Simulation summary

Si-Br bond cleavage in SiH(SiH₃)₂-Br (cluster model of halogen-etched Si) by aqueous HF₂⁻, 1 M etchant, 3 more waters treated explicitly, associative channel | ωB97M-V/SMD//B3LYP-D4 (remark: this method missed its lab check; in ωB97M-V/SMD it lies below a neighboring minimum, so is no barrier from that side) | G_rel of the Si–F bond-forming, H-transfer transition state TS1 (25 °C, zero at separated reactants): 16.8 kJ/mol
HF₂⁻ attack on a GeF₃-SiH₃ cluster representing SiGe with Ge–Si bond rupture in aqueous medium, 1 M etchant, 3 more waters treated explicitly, associative channel | PBE0-D3(BJ)/SMD//B3LYP-D4 (remark: this method missed its lab check; no saddle was found, so a constrained structure stands in for it) | Gibbs free energy change at 25 °C from the separated reactants to transition state 1 (Ge-F bond-forming step): 30.9 kJ/mol
HF₂⁻ attack on a SiH₂F-GeH₃ cluster representing SiGe with Si–Ge bond rupture in aqueous medium, 1 M etchant, 3 more waters treated explicitly, associative channel | LC-ωPBE-D3(BJ)/SMD//B3LYP-D4 (remark: this method missed its lab check; no saddle was found, so a constrained structure stands in for it) | Gibbs free energy change at 25 °C from the separated reactants to transition state 1 (Si-F bond-forming step): 32.4 kJ/mol
Si-N bond breaking by acid hydrolysis (H₃O⁺, aqueous) in the Si(OH)₃-NHSi(CH₃)₃ cluster model of SiCN, 1 M etchant, 3 more waters treated explicitly, associative channel | PBE0-D3(BJ)/SMD//B3LYP-D4 (remark: this method missed its lab check; the vibrations don't confirm a saddle) | Gibbs free energy change at 25 °C from the separated reactants to transition state 1 (Si-O bond-forming step): 26.9 kJ/mol
the aqueous cleavage of the In-As bond of In(OH)2(H2O)-AsH2 (a cluster model of InAs) by OH⁻, 3 further explicit waters, etchant at 1 mol/L, hydrolysis | DLPNO-CCSD(T)/CBS//B3LYP-D4 plus ωB97M-V/SMD solvation (remark: this method missed its lab check; no saddle was found, so a constrained structure stands in for it; includes the metal's uptake of water; the metal may hold too few waters) | Gibbs energy of the first transition state relative to the separated reactants (In-As breaks, 25 °C): 72.7 kJ/mol
HF₂⁻ attack on a Ge(GeH₃)(SiH₃)(OH)-SiH₃ cluster representing SiGe with Ge–Si bond rupture in aqueous medium, reactants plus 3 explicit H2O, etchant conc. 1 M, direct non-adduct route | LC-ωPBE-D3(BJ)/SMD//B3LYP-D4 (remark: this method missed its lab check; no saddle was found, so a constrained structure stands in for it) | Gibbs energy at 25 °C of transition state 1 (Ge–F formation with Ge–Si scission) with respect to the infinitely separated reactants: 163.2 kJ/mol
the aqueous cleavage of the Ge-Si bond of Ge(SiH3)(OH)2-SiH3 (a cluster model of SiGe) by HF, 3 further explicit waters, etchant at 1 mol/L, associative path | r2SCAN-D4/SMD//B3LYP-D4 (remark: this method missed its lab check; in ωB97M-V/SMD it lies below a neighboring minimum, so is no barrier from that side) | Gibbs activation energy ΔG‡ of TS1 measured from the separate reactants (2 H transfers with formation of the Ge-F bond, 25 °C): 34.7 kJ/mol | Gibbs free energy change at 25 °C from the separated reactants to the third transition state (2 H transfers): 122.3 kJ/mol
hydrolysis of the Ge–Ge bond in the SiGe cluster model Ge(SiH₃)₂(OH)-GeH₃ in aqueous solution, in neat water with 3 additional explicit waters, associative route | ωB97M-V/SMD//B3LYP-D4 (remark: this method missed its lab check; in ωB97M-V/SMD it lies below a neighboring minimum, so is no barrier from that side) | G_rel of the Ge–O bond-forming, H-transfer transition state TS1 (25 °C, zero at separated reactants): 131.9 kJ/mol | Gibbs free energy change at 25 °C from the isolated reactants to the third transition state (transfer of hydrogen): 135.6 kJ/mol | free energy of the H-transfer transition state TS4 relative to the isolated reactants at 25 °C: 131.9 kJ/mol